Computed values

Within PET-OMAD-S (machine-learned potential), BaPtAuBi2 (P21/m) is found to have a Hill shear modulus of 19.82 GPa, an E_VRH of 54.27 GPa, a ν_VRH of 0.369, a longitudinal wave velocity of the polycrystalline aggregate of 2.844 km s⁻¹, a speed of sound (shear waves, polycrystal) of 1.295 km s⁻¹ and a θD^el of 145.6 K. Co2CuAg4Al (P4mm) was studied in EAM (force field), where its Hill shear modulus equals 43.83 GPa, its E_VRH equals 118.2 GPa, its maximum zone-centre phonon frequency ω_max of the modelled cell equals 274.7 cm^-1, its ν_VRH equals 0.348, its longitudinal wave velocity of the polycrystalline aggregate equals 4.619 km s⁻¹ and its speed of sound (shear waves, polycrystal) equals 2.228 km s⁻¹.